Within HSE06 + spin-orbit coupling, SnGe2Si [I-42d] is found to have a thermoelectric power of the undoped crystal parallel to the a axis at 600 K of -325 μV/K, a thermoelectric power of the undoped crystal parallel to the a axis at 900 K of -223 μV/K, an intrinsic Seebeck coefficient along the c axis at 600 K of -31 μV/K and an intrinsic Seebeck coefficient along the c axis at 900 K of -48 μV/K. AsTeSe3 [P21/m] was studied in r2SCAN + spin-orbit coupling (remark: The undoped crystal's own electrons and holes change the coefficient by 10 μV/K or more up to 10²¹ per cm³ at 300 K, up to 10²¹ at 600 K and up to 10²¹ at 900 K, and the second set's often at heavier doping and lower temperature too. Those values, of which some even have their sign reversed, hang on the overlap, and on giving electrons and holes the same relaxation time. r2SCAN can close a real gap. HSE06 gives these bands no gap), where its intrinsic Seebeck coefficient along the direction of highest electrical conductivity at room temperature equals 5 μV/K, its intrinsic Seebeck coefficient along the direction of highest electrical conductivity at 600 K equals 5 μV/K, its intrinsic Seebeck coefficient along the direction of highest electrical conductivity at 900 K equals 3 μV/K, its undoped Seebeck coefficient along the second-best conducting direction at room temperature equals -4 μV/K, its undoped Seebeck coefficient along the second-best conducting direction at 600 K equals -4 μV/K and its undoped Seebeck coefficient along the second-best conducting direction at 900 K equals -1 μV/K. Within r2SCAN + spin-orbit coupling, CuTaO3 [Pnma] (remark: The undoped crystal's own electrons and holes change the coefficient by 10 μV/K or more up to 10¹⁸ per cm³ at 600 K and up to 10²⁰ at 900 K, and the second set's often at heavier doping and lower temperature too. Those values, of which some even have their sign reversed, hang on the gap, and on giving electrons and holes the same relaxation time. r2SCAN usually makes a gap too narrow. HSE06 gives these bands a gap of 2.03 eV; The holes are so heavy that they may hop rather than move in bands, which the calculation assumes) is found to have a Seebeck coefficient α at 600 K without doping of -749 μV/K and a Seebeck coefficient α at 900 K without doping of -549 μV/K. LaSrAsTe [R3m] was studied in HSE06 + spin-orbit coupling, where its Seebeck coefficient α at 600 K without doping equals -237 μV/K and its Seebeck coefficient α at 900 K without doping equals -210 μV/K. AgAuGa2Te4 [I-4] was studied in r2SCAN + spin-orbit coupling (remark: The undoped crystal's own electrons and holes change the coefficient by 10 μV/K or more up to 10¹⁸ per cm³ at 300 K, up to 10¹⁹ at 600 K and up to 10¹⁹ at 900 K, and the second set's often at heavier doping and lower temperature too. Those values, of which some even have their sign reversed, hang on the gap, and on giving electrons and holes the same relaxation time. r2SCAN usually makes a gap too narrow. HSE06 gives these bands a gap of 0.58 eV), where its Seebeck coefficient α at room temperature without doping equals -199 μV/K, its Seebeck coefficient α at 600 K without doping equals -119 μV/K and its Seebeck coefficient α at 900 K without doping equals -91 μV/K. Within HSE06 + spin-orbit coupling, the Zr-Ni-Ga-Bi compound Zr2Ni2GaBi [I-42d] is found to have a thermoelectric power of the undoped crystal parallel to the a axis at room temperature of -512 μV/K, a thermoelectric power of the undoped crystal parallel to the a axis at 600 K of -237 μV/K, a thermoelectric power of the undoped crystal parallel to the a axis at 900 K of -181 μV/K, an intrinsic Seebeck coefficient along the c axis at room temperature of -61 μV/K, an intrinsic Seebeck coefficient along the c axis at 600 K of -165 μV/K and an intrinsic Seebeck coefficient along the c axis at 900 K of -167 μV/K. Within r2SCAN + spin-orbit coupling, NbSe2Br2 [P-1] (remark: The undoped crystal's own electrons and holes change the coefficient by 10 μV/K or more up to 10¹⁸ per cm³ at 900 K, and the second set's often at heavier doping and lower temperature too. Those values hang on the gap, and on giving electrons and holes the same relaxation time. r2SCAN usually makes a gap too narrow. HSE06 gives these bands a gap of 1.84 eV) is found to have an intrinsic Seebeck coefficient along the direction of highest electrical conductivity at 600 K of -934 μV/K, an intrinsic Seebeck coefficient along the direction of highest electrical conductivity at 900 K of -698 μV/K, an undoped Seebeck coefficient along the second-best conducting direction at 600 K of 625 μV/K, an undoped Seebeck coefficient along the second-best conducting direction at 900 K of 403 μV/K, a Seebeck coefficient S of the undoped material at 600 K along the principal axis of lowest conductivity of -13 μV/K and a Seebeck coefficient S of the undoped material at 900 K along the principal axis of lowest conductivity of 51 μV/K. the barium platinum sulfide BaPt2S4 [P21/m] was studied in r2SCAN + spin-orbit coupling (remark: The undoped crystal's own electrons and holes change the coefficient by 10 μV/K or more up to 10¹⁸ per cm³ at 900 K, and the second set's often at heavier doping and lower temperature too. Those values hang on the gap, and on giving electrons and holes the same relaxation time. r2SCAN usually makes a gap too narrow. HSE06 gives these bands a gap of 2.12 eV), where its intrinsic Seebeck coefficient along the direction of highest electrical conductivity at 900 K equals -476 μV/K, its undoped Seebeck coefficient along the second-best conducting direction at 900 K equals -529 μV/K and its Seebeck coefficient S of the undoped material at 900 K along the principal axis of lowest conductivity equals 106 μV/K.